Computed values

Compound  Space group  Functional  Result
BaAu₁₂Al₆  R3̄m  r²SCAN  average QTAIM atomic volume of Ba 25.8 Å^3; average QTAIM atomic volume of Au 24.4 Å^3; average QTAIM atomic volume of Al 7.0 Å^3
C11H11Cl4N3OPd  P-1  r²SCAN+rVV10  average QTAIM atomic volume of Pd 17.5 Å^3; average QTAIM atomic volume of C 9.2 Å^3; average QTAIM atomic volume of O 17.1 Å^3; average QTAIM atomic volume of N 13.3 Å^3; average QTAIM atomic volume of H 4.6 Å^3; average QTAIM atomic volume of Cl 30.2 Å^3
BaTi₄Te₈  R3̄m  r²SCAN+rVV10  average QTAIM atomic volume of Ba 31.2 Å^3; average QTAIM atomic volume of Ti 11.3 Å^3; average QTAIM atomic volume of Te 42.4 Å^3
AlSbTe₃  P2₁/m  r²SCAN+rVV10  average QTAIM atomic volume of Al 8.6 Å^3; average QTAIM atomic volume of Sb 27.8 Å^3; average QTAIM atomic volume of Te 46.8 Å^3
Ce₃PrPm₂N₆  C2/m  r²SCAN  average QTAIM atomic volume of Ce 17.7 Å^3; average QTAIM atomic volume of Pr 18.6 Å^3; average QTAIM atomic volume of Pm 17.4 Å^3; average QTAIM atomic volume of N 15.3 Å^3
Ra₄Mn₃AmO₁₂  R3̄m  r²SCAN+U  average QTAIM atomic volume of Ra 25.2 Å^3; average QTAIM atomic volume of Mn 6.7 Å^3; average QTAIM atomic volume of Am 14.9 Å^3; average QTAIM atomic volume of O 12.9 Å^3
La3Pd5Si  Imma  r²SCAN  average QTAIM atomic volume of La 21.4 Å^3; average QTAIM atomic volume of Pd 22.3 Å^3; average QTAIM atomic volume of Si 13.9 Å^3
NbSeCl  R3m  r²SCAN+rVV10  average QTAIM atomic volume of Nb 14.2 Å^3; average QTAIM atomic volume of Se 25.8 Å^3; average QTAIM atomic volume of Cl 22.9 Å^3
Mg₂Co₆C  Fm3̄m  r²SCAN  average QTAIM atomic volume of Mg 5.0 Å^3; average QTAIM atomic volume of Co 13.8 Å^3; average QTAIM atomic volume of C 8.8 Å^3
CaAu₃  Pmmn  r²SCAN  average QTAIM atomic volume of Ca 11.9 Å^3; average QTAIM atomic volume of Au 22.3 Å^3
UCr5P3  P21/m  r²SCAN  average QTAIM atomic volume of U 19.5 Å^3; average QTAIM atomic volume of Cr 11.1 Å^3; average QTAIM atomic volume of P 17.8 Å^3
ordered Hf₀.₆Zr₀.₄  Cmcm  r²SCAN  average QTAIM atomic volume of Hf 24.4 Å^3; average QTAIM atomic volume of Zr 20.4 Å^3